Calculated properties

## Hf2IrAu (space group P4/mmm)
r2SCAN results
5d orbital population per Hf atom (occupied states): 3.0
occupied Hf 5d band center relative to the Fermi level: -3.18 eV
5d orbital population per Ir atom (occupied states): 7.9
occupied Ir 5d band center relative to the Fermi level: -3.69 eV
5d orbital population per Au atom (occupied states): 9.5
occupied Au 5d band center relative to the Fermi level: -5.46 eV

## CeMg2Ni9 (space group R-3m)
r2SCAN results
5d orbital population per Ce atom (occupied states): 2.9
occupied Ce 5d band center relative to the Fermi level: -3.10 eV
4f orbital population per Ce atom (occupied states): 1.1
occupied Ce 4f band center relative to the Fermi level: -1.17 eV
3d orbital population per Ni atom (occupied states): 8.9
occupied Ni 3d band center relative to the Fermi level: -2.00 eV

## Ni3Cu3In2 (space group Pmmm)
r2SCAN results
3d orbital population per Ni atom (occupied states): 9.0
occupied Ni 3d band center relative to the Fermi level: -1.65 eV
3d orbital population per Cu atom (occupied states): 9.7
occupied Cu 3d band center relative to the Fermi level: -3.23 eV
5s orbital population per In atom (occupied states): 1.3
occupied In 5s band center relative to the Fermi level: -6.62 eV

## BaAg4Cu3F12 (space group Im-3, cubic)
r2SCAN+U results
2p orbital population per F atom (occupied states): 5.7
centre of gravity of the occupied F 2p states with respect to the top of the valence band: -4.64 eV

## AgAuSe2 (space group P2_1/c, monoclinic)
r2SCAN results
4d orbital population per Ag atom (occupied states): 9.8
occupied Ag 4d band center relative to the Fermi level: -3.99 eV
5d orbital population per Au atom (occupied states): 9.3
occupied Au 5d band center relative to the Fermi level: -4.70 eV
4p orbital population per Se atom (occupied states): 4.6
occupied Se 4p band center relative to the Fermi level: -3.43 eV

## Bi3Ir3O11 (space group Pn-3)
r2SCAN results
6s orbital population per Bi atom (occupied states): 1.8
occupied Bi 6s band center relative to the Fermi level: -9.78 eV
6p orbital population per Bi atom (occupied states): 1.3
occupied Bi 6p band center relative to the Fermi level: -5.07 eV
5d orbital population per Ir atom (occupied states): 6.7
occupied Ir 5d band center relative to the Fermi level: -3.54 eV

## Sc2Rh4ZnIn (space group P4/mmm, tetragonal)
r2SCAN results
5s orbital population per In atom (occupied states): 1.1
occupied In 5s band center relative to the Fermi level: -6.31 eV
5p orbital population per In atom (occupied states): 2.2
occupied In 5p band center relative to the Fermi level: -3.22 eV

## GdPtSbO6 (space group P312)
r2SCAN results
5s orbital population per Sb atom (occupied states): 0.7
centre of gravity of the occupied Sb 5s states with respect to the top of the valence band: -8.27 eV
5p orbital population per Sb atom (occupied states): 1.0
centre of gravity of the occupied Sb 5p states with respect to the top of the valence band: -5.31 eV
2p orbital population per O atom (occupied states): 4.9
centre of gravity of the occupied O 2p states with respect to the top of the valence band: -3.30 eV

## hexagonal perovskite Ba3MgSb2O9
r2SCAN results
5p orbital population per Ba atom (occupied states): 5.9
centre of gravity of the occupied Ba 5p states with respect to the top of the valence band: -10.50 eV
5s orbital population per Sb atom (occupied states): 0.7
centre of gravity of the occupied Sb 5s states with respect to the top of the valence band: -7.48 eV
5p orbital population per Sb atom (occupied states): 1.1
centre of gravity of the occupied Sb 5p states with respect to the top of the valence band: -4.11 eV

## Sn2OF5 (space group C2/m, monoclinic)
r2SCAN results
5s orbital population per Sn atom (occupied states): 0.9
centre of gravity of the occupied Sn 5s states with respect to the top of the valence band: -5.05 eV
5p orbital population per Sn atom (occupied states): 0.7
centre of gravity of the occupied Sn 5p states with respect to the top of the valence band: -5.03 eV
2p orbital population per O atom (occupied states): 5.0
centre of gravity of the occupied O 2p states with respect to the top of the valence band: -3.30 eV

## K2Tl3Br5 (space group C2/m)
r2SCAN+rVV10 results
3p orbital population per K atom (occupied states): 6.0
centre of gravity of the occupied K 3p states with respect to the top of the valence band: -12.51 eV
6s orbital population per Tl atom (occupied states): 1.9
centre of gravity of the occupied Tl 6s states with respect to the top of the valence band: -3.71 eV
6p orbital population per Tl atom (occupied states): 0.8
4p orbital population per Br atom (occupied states): 5.5

## Y2Zr4Al3C3 (space group C2/c, monoclinic)
r2SCAN results
4d orbital population per Y atom (occupied states): 1.9
4d orbital population per Zr atom (occupied states): 2.9
occupied Zr 4d band center relative to the Fermi level: -2.38 eV
3p orbital population per Al atom (occupied states): 2.4
occupied Al 3p band center relative to the Fermi level: -2.22 eV
2p orbital population per C atom (occupied states): 3.3

## La3GaSi2 (space group Pnma, orthorhombic)
r2SCAN results
5d orbital population per La atom (occupied states): 2.2
occupied La 5d band center relative to the Fermi level: -1.73 eV
4f orbital population per La atom (occupied states): 0.1
occupied La 4f band center relative to the Fermi level: -1.41 eV
4s orbital population per Ga atom (occupied states): 1.0
occupied Ga 4s band center relative to the Fermi level: -6.90 eV

## Sb(SO4)F3 (space group P2_12_12_1, orthorhombic)
r2SCAN+rVV10 results
2p orbital population per O atom (occupied states): 4.8
centre of gravity of the occupied O 2p states with respect to the top of the valence band: -2.74 eV
2p orbital population per F atom (occupied states): 5.5
centre of gravity of the occupied F 2p states with respect to the top of the valence band: -2.40 eV

## TaNiRh2 (space group P4/mmm)
r2SCAN results
5d orbital population per Ta atom (occupied states): 3.8
occupied Ta 5d band center relative to the Fermi level: -3.57 eV
3d orbital population per Ni atom (occupied states): 8.7
occupied Ni 3d band center relative to the Fermi level: -2.09 eV
4d orbital population per Rh atom (occupied states): 8.3
occupied Rh 4d band center relative to the Fermi level: -3.21 eV

## AcNpN2I (space group P2_1/m, monoclinic)
r2SCAN+rVV10 results
6d orbital population per Ac atom (occupied states): 1.5
centre of gravity of the occupied Ac 6d states with respect to the top of the valence band: -3.39 eV
5f orbital population per Ac atom (occupied states): 0.4
centre of gravity of the occupied Ac 5f states with respect to the top of the valence band: -3.03 eV
6d orbital population per Np atom (occupied states): 1.8
centre of gravity of the occupied Np 6d states with respect to the top of the valence band: -3.54 eV

## CsLaCdSe3 (space group Cmcm, orthorhombic)
r2SCAN+rVV10 results
5p orbital population per Cs atom (occupied states): 6.0
centre of gravity of the occupied Cs 5p states with respect to the top of the valence band: -7.62 eV
5d orbital population per La atom (occupied states): 1.8
4f orbital population per La atom (occupied states): 0.2
centre of gravity of the occupied La 4f states with respect to the top of the valence band: -0.67 eV
4d orbital population per Cd atom (occupied states): 10

## BaSbI (space group Cmcm, orthorhombic)
r2SCAN+rVV10 results
5p orbital population per I atom (occupied states): 5.7
occupied I 5p band center relative to the Fermi level: -3.43 eV

## YZr2Cu4Ge4 (space group Immm)
r2SCAN results
4s orbital population per Ge atom (occupied states): 1.4
occupied Ge 4s band center relative to the Fermi level: -9.73 eV
4p orbital population per Ge atom (occupied states): 3.3
occupied Ge 4p band center relative to the Fermi level: -3.77 eV

## YbPt4Hg (space group F-43m, cubic)
r2SCAN results
5d orbital population per Hg atom (occupied states): 9.9
occupied Hg 5d band center relative to the Fermi level: -7.35 eV

## LaRuAl (space group Pnma, orthorhombic)
r2SCAN results
5d orbital population per La atom (occupied states): 2.2
occupied La 5d band center relative to the Fermi level: -2.38 eV
4f orbital population per La atom (occupied states): 0.2
occupied La 4f band center relative to the Fermi level: -1.46 eV
4d orbital population per Ru atom (occupied states): 7.5
occupied Ru 4d band center relative to the Fermi level: -1.83 eV

## KErO2 (space group R-3m)
r2SCAN results
3p orbital population per K atom (occupied states): 6.0
centre of gravity of the occupied K 3p states with respect to the top of the valence band: -12.23 eV
5d orbital population per Er atom (occupied states): 1.2
centre of gravity of the occupied Er 5d states with respect to the top of the valence band: -1.69 eV
2p orbital population per O atom (occupied states): 5.0
centre of gravity of the occupied O 2p states with respect to the top of the valence band: -1.13 eV

## Cs2ThPu3O12 (space group R-3, rhombohedral)
r2SCAN+U results
5p orbital population per Cs atom (occupied states): 5.9
centre of gravity of the occupied Cs 5p states with respect to the top of the valence band: -7.39 eV
6d orbital population per Th atom (occupied states): 1.3
centre of gravity of the occupied Th 6d states with respect to the top of the valence band: -3.09 eV
5f orbital population per Th atom (occupied states): 0.7
centre of gravity of the occupied Th 5f states with respect to the top of the valence band: -2.00 eV

## CrRu2 (space group Cm, monoclinic)
r2SCAN results
3d orbital population per Cr atom (occupied states): 4.9
occupied Cr 3d band center relative to the Fermi level: -2.13 eV
4d orbital population per Ru atom (occupied states): 7.2
occupied Ru 4d band center relative to the Fermi level: -2.99 eV

## Ba2MnSi2O7 (space group C2/c, monoclinic)
r2SCAN+U results
2p orbital population per O atom (occupied states): 5.3
centre of gravity of the occupied O 2p states with respect to the top of the valence band: -3.24 eV

## RbBiCuBr6 (space group P1, triclinic)
r2SCAN+U+rVV10 results
4p orbital population per Rb atom (occupied states): 6.0
centre of gravity of the occupied Rb 4p states with respect to the top of the valence band: -9.44 eV
6s orbital population per Bi atom (occupied states): 2.0
centre of gravity of the occupied Bi 6s states with respect to the top of the valence band: -9.32 eV
6p orbital population per Bi atom (occupied states): 2.0
3d orbital population per Cu atom (occupied states): 9.5

## Zr10AuBi6 (space group P-31m, trigonal)
r2SCAN results
6p orbital population per Bi atom (occupied states): 3.5
occupied Bi 6p band center relative to the Fermi level: -3.68 eV

## TaVGeC (space group P63mc)
r2SCAN results
4p orbital population per Ge atom (occupied states): 2.8
occupied Ge 4p band center relative to the Fermi level: -3.68 eV
2p orbital population per C atom (occupied states): 3.3
occupied C 2p band center relative to the Fermi level: -4.92 eV

## Sc2Ir2Ga3Ge (space group Cm)
r2SCAN results
4p orbital population per Ga atom (occupied states): 2.3
occupied Ga 4p band center relative to the Fermi level: -3.52 eV
4s orbital population per Ge atom (occupied states): 1.3
occupied Ge 4s band center relative to the Fermi level: -9.37 eV
4p orbital population per Ge atom (occupied states): 2.9
occupied Ge 4p band center relative to the Fermi level: -3.91 eV

## Y3AgAl3 (space group C2/m)
r2SCAN results
4d orbital population per Y atom (occupied states): 2.0
occupied Y 4d band center relative to the Fermi level: -1.47 eV
4d orbital population per Ag atom (occupied states): 9.7
occupied Ag 4d band center relative to the Fermi level: -5.35 eV
3p orbital population per Al atom (occupied states): 2.5
occupied Al 3p band center relative to the Fermi level: -1.81 eV

## Sr2Mg3Ga2 (space group C2/m, monoclinic)
r2SCAN results
4s orbital population per Ga atom (occupied states): 1.7
occupied Ga 4s band center relative to the Fermi level: -6.00 eV
4p orbital population per Ga atom (occupied states): 3.5
occupied Ga 4p band center relative to the Fermi level: -1.73 eV

## V6Mn5Ga (space group Immm, orthorhombic)
r2SCAN results
4p orbital population per Ga atom (occupied states): 2.9
occupied Ga 4p band center relative to the Fermi level: -3.06 eV